Calculations on Co₇Al (No. 225) ((001) in-plane biaxial strain of +1.6%, no out-of-plane cell relaxation) with v2-sregTM yield a density of states within about 0.2 eV of the Fermi energy of 0.708 states/eV per atom, a spin polarization near the Fermi level of -42.68 % and a maximum site-projected spin moment of 1.680 Bohr magnetons.
Calculations on Zr₂CrAg (No. 123) with WC (remark: doubtful: it includes the strain energy of another functional's geometry) yield a heat of formation of 0.02 eV atom⁻¹.